Computed values

1. ZnTe containing 10^16.75 P atoms/cm³, grown at 1000 °C and anion richness 0.2 (0 = anion-poor, 1 = anion-rich): r2SCAN (remark: in holes, at the solubility limit) base-10 logarithm of the doping limit per cm³ 20.45